Computed values

compound; space group; method; E_surf [J/m²]
AgCuCdSiS4(116) slab; I-4, No. 82; r2SCAN; 0.5
YPdIn(11-21) slab; P-62m, No. 189; r2SCAN; 1.1